First-principles data

formula  symmetry  system  experiment  theory  remark  E$_{form}$ [eV/atom]
Au$_{7}$Cr$_{3}$  C2/m  -  -  DFT-PBEsol  not the ground state  0.2
Zr4NiIrGe2Si2  Cm  -  -  BEEF-vdW  doubtful: it includes the strain energy of another functional's geometry  -0.9
RuTa$_{6}$W$_{5}$  Immm  -  -  DFT-PBEsol  -  -0.2
MoTa$_{2}$Ti  P4$_{2}$/mmc  -  -  rMS-RPBEl  doubtful: it includes the strain energy of another functional's geometry  0.0
BrH$_{3}$Pb  Cmc2$_{1}$  -  -  MACE-MPA-0+D3(BJ) (machine-learned potential)  doubtful: it relaxed to a cell whose proportions differ from the given one's by over 8%  0.0
C$_{10}$H$_{4}$Bi$_{2}$S$_{2}$  P2$_{1}$/c  -  -  r2SCAN+D3(BJ)  -  0.4
HgMnTe$_{2}$  P3m1  -  -  DFT-HSE06  not the ground state; doubtful: it includes the strain energy of another functional's geometry  -0.5
S$_{3}$SeSn$_{4}$Te$_{4}$  Cm  -  -  vdW-DF-C09  doubtful: it includes the strain energy of another functional's geometry  -0.3
Ni8AuAgSn2  P3m1  -  -  DFT (LDA)  doubtful: it includes the strain energy of another functional's geometry  0.0
B$_{2}$NbW  P1  P1 order with 60% unlike pairs  -  PET-OMAD-S (machine-learned potential)  -  -0.7
Te3Se4  C2/m  -  -  r2SCAN+D4  doubtful: it includes the strain energy of another functional's geometry  0.1
Cd$_{2}$HgSn$_{2}$Te$_{5}$  P$\bar{1}$  P-1 order with 44% unlike pairs  -  DFT-PBEsol  -  -0.2
MgZnC  P-43m  -  -  vdW-DF3-opt1  -  0.4
Mg$_{2}$O$_{6}$Sn$_{3}$Zn  Cm  -  -  PBEsol+D3  doubtful: it includes the strain energy of another functional's geometry  -1.7
S$_{3}$SeTiW  -  two-dimensional crystal  -  r2SCAN+rVV10  -  -1.0
AlMo  C2/m  -  -  DFT-HSE06  -  -0.2
MnO$_{6}$Sr$_{2}$W  P2$_{1}$/c  -  -  DFT-r2SCAN  not the ground state  -2.8
Co$_{2}$GeMg  P4/mmm  -  -  mBEEF  -  -0.2
AgAlPdZn  F$\bar{4}$3m  -  -  r2SCAN+SOC  -  -0.4
CoLaSn  P4/nmm  -  -  MACE-MPA-0 (machine-learned potential)  -  -0.5
BaPdSn2  C2/c  -  -  PET-MAD-S 1.6 (machine-learned potential)  -  -0.7
Cs2TlScCl6  P4/mmm  -  -  rev-vdW-DF2  -  -1.9
Ge7STe6  R-3m  -  -  DFT-HSE06  doubtful: it includes the strain energy of another functional's geometry  0.0
TiTe2  P63/mmc  -  TiTe2 (P-3m1): formation enthalpy = -50.9 kcal/mol  vdW-DF3-opt1  -  -0.6